With N12, we obtain for YScAlN3 (space group P3m1) a volume of 11.1 Å³/atom. Calculations on WTi2C3 (space group Cm) (in the WMo2C3 lattice) with r²SCAN yield a density of states within about 0.2 eV of the Fermi level of 0.519 states/eV per atom, a Drude plasma energy (mean over directions) of 2.400 eV and a resistivity times mean free path, ρλ (mean over directions) of 20.52 10⁻¹⁶ Ω m². Calculations on Li2SnGeSe2S2 (space group Cm) with r²SCAN yield an electron effective mass of 0.53 m_e. Calculations on AgGa3As2Se2 (space group P-4m2) (-1.2% biaxial strain in the (110) plane) with SCAN yield a calculated band gap of 0.23 eV. With GGA-PBEsol, we obtain for Ca3MgPSbI2 (space group Pm) a lowest optical phonon at the zone centre (negative if imaginary) of 50.42 cm⁻¹. Calculations on LaGaF6 (space group Fm-3m) with GGA-PBEsol yield a Poisson's ratio (Hill average) of 0.340. Calculations on CaLaS2 (space group R-3m) (in the CaYS2 lattice) with GGA-PBEsol yield a density of states within about 0.2 eV of the Fermi level of 0.340 states/eV per atom, a mean Fermi velocity of 6.319 10⁵ m/s, a Drude plasma energy (mean over directions) of 4.524 eV, a Drude plasma energy (in the basal plane) of 4.688 eV, a Drude plasma energy (along c) of 4.176 eV and a resistivity times mean free path, ρλ (mean over directions) of 17.02 10⁻¹⁶ Ω m². Calculations on Cu2HgSnSeTe3 (space group Cm) with GGA-PBEsol yield a density of states within about 0.2 eV of the Fermi level of 0.090 states/eV per atom, a shear modulus (Hill average) of 19.59 GPa, a Young's modulus (Hill average) of 52.41 GPa, a Poisson's ratio (Hill average) of 0.338, a longitudinal speed of sound in a polycrystal of 3.451 km/s and a transverse speed of sound in a polycrystal of 1.708 km/s.